First-principles data

CHGNet 0.3.0 (machine-learned potential) run on BaLaNiSbO6 in Cm finished: volume = 13.5 Å³/atom
HSE06 run on cubic terbium monotelluride in No. 225 finished: largest local magnetic moment (spin contribution) = 5.979 Bohr magnetons